Simulation summary

Task: estimate the harmonic transition-state theory on optB88-vdW//rev-vdW-DF2 result for the decomposition of surface-bound HCOOH to surface-bound CHOH and O on Ru(0001) with 2.0 coadsorbed CH2CHCHCH2 per nm² (1.02 nm² cell) (remark: the same calculation in rev-vdW-DF2 missed its lab check on clean surfaces' barriers; any barrier to entering the layer is left out).
Answer: log10(reaction probability per collision from the gas) at 300 °C, site blocking by the layer ignored -3.4

Task: estimate the harmonic transition-state theory on optB88-vdW//rev-vdW-DF2 result for the reaction Rh(C2H4)2(acac)* → Rh(C2H4)2* + acac* on Rh(111) precovered with 10.2 H per nm² (1.57 nm² cell, acac: acetylacetonate) (remark: the same calculation in rev-vdW-DF2 missed its lab check on clean surfaces' barriers; any barrier to entering the layer is left out; may be too fast, as any rise to the separated fragments isn't counted).
Answer: log10(reaction probability per collision from the gas) at 300 °C, site blocking by the layer ignored 0.0